When the first intermediate in the aqueous cleavage of the Si-P bond of Si(OH)3-PH2 (a cluster model of phosphorus-doped silicon) by HF2⁻ (3 further explicit waters, etchant at 1 mol/L, associative path; at this point: adduct) is calculated with B3LYP-D4/C-PCM, the Si–P_LG distance (LG: leaving group) is 2.288 Å, the Si–F bond distance (new bond) is 1.764 Å and the ∠(new bond, bond to LG) is 88 degrees.

We ran B3LYP-D4/C-PCM on the second transition state in the aqueous cleavage of the Si-P bond of SiF3-PH2 (a cluster model of phosphorus-doped silicon) by HF (3 further explicit waters, etchant at 1 mol/L, associative path; at this point: 2 H transfers) and found that its Si–P_LG distance (LG: leaving group) is 2.283 Å and its imaginary-mode frequency νi (magnitude) is 1026 cm⁻¹.